Simulation summary

ZrGe2SiO8 (Immm)
functional: DFT-LDA
energy difference ΔE with respect to the Cmm2 ordered configuration: 8.288 meV atom⁻¹

ordered Cd0.25Zn0.75S0.5Te0.5 (Cmm2, #35), P2 order
functional: DFT (PBEsol)
energy difference ΔE with respect to the Cmm2 ordered configuration: -0.001 meV atom⁻¹